Within an optimally tuned hybrid (PBE-based), Al1 Na1 S4 Si1 [I222] is found to have a theoretical E_g^dir − E_g (optimally tuned hybrid) of 0.00 eV, a tuned fraction of short-range exact exchange of 38.6 % and a spread of the Wannier function used for tuning of 1.80 Å².
Br4 Rb1 Tl3 [Pm-3m] was studied in an optimally tuned hybrid (PBE-based, with a spin-orbit correction), where its theoretical E_g^dir − E_g (optimally tuned hybrid) equals 0.00 eV.
Within an optimally tuned hybrid (PBE-based, with a spin-orbit correction), Ge3 Na1 P3 [Pmc21] is found to have a theoretical E_g^dir − E_g (optimally tuned hybrid) of 0.29 eV.
Be1 O3 Ti1 [Cmcm] was studied in an optimally tuned hybrid (PBE-based), where its theoretical E_g^dir − E_g (optimally tuned hybrid) equals 0.02 eV, its tuned fraction of short-range exact exchange equals 24.9 % and its spread of the Wannier function used for tuning equals 1.03 Å².
KAuTe2 [P4/mbm] was studied in an optimally tuned hybrid (PBE-based, with a spin-orbit correction), where its theoretical E_g^dir − E_g (optimally tuned hybrid) equals 0.38 eV.
Within an optimally tuned hybrid (PBE-based, with a spin-orbit correction), Ca2 Ga1 Mg1 N3 [Cm] is found to have a theoretical E_g^dir − E_g (optimally tuned hybrid) of 0.00 eV.
Within an optimally tuned hybrid (PBE-based, with a spin-orbit correction), KMgAs [P4/nmm] is found to have a theoretical E_g^dir − E_g (optimally tuned hybrid) of 0.04 eV.
Within an optimally tuned hybrid (PBE-based, with a spin-orbit correction), K3 O14 Ta3 V2 [P31m] is found to have a theoretical E_g^dir − E_g (optimally tuned hybrid) of 0.56 eV.